Computed values

Within r²SCAN+rVV10, a Fm-3m PaAs(100)/Fm-3m Cu(100) junction is found to have an interfacial work of separation of 2.30 J/m², a minimum distance across the interface d_min of 2.54 Å and a ΔΦ (PaAs relative to Cu) of -1.26 eV.
an I4/mmm TiAl3(001)/I4/mmm Ba2SnO4(001) junction was studied in r²SCAN+rVV10 (remark: this method failed a lab check: work of separation), where its interfacial work of separation equals 0.974 J/m².
Within r²SCAN+rVV10, a Fd-3m LuIr2(110)/Im-3m W(110) junction is found to have an interfacial work of separation of 5.36 J/m², a minimum distance across the interface d_min of 2.42 Å and a ΔΦ (LuIr2 relative to W) of -0.458 eV.
a P63/mmc Ti2InN(0001)/P-421m BaS3(100) junction was studied in r²SCAN+rVV10 (remark: this method failed a lab check: work of separation), where its interfacial work of separation equals 4.34 J/m².